| formula | system | theory | remark | ⟨ICOHP⟩ of S–Al bonds for an added S atom bound to 3 Al with at least one of them over 0.6 Å higher than itself [eV] | average ICOBI-derived bond order between added S and its bonded Al neighbors (3 in all, at least one more than 0.6 Å above it) |
|---|---|---|---|---|---|
| initially clean a-Al2O3 with substitutional S_O at an areal density of 14.4 nm⁻² | 1.11 nm² slab cell | r2SCAN+rVV10 | a rebuilt layer, which a real surface needn't reach; from a provisional projection; one patch of a glass that a learned potential made; the slab may be too thin | -5.12 | 0.66 |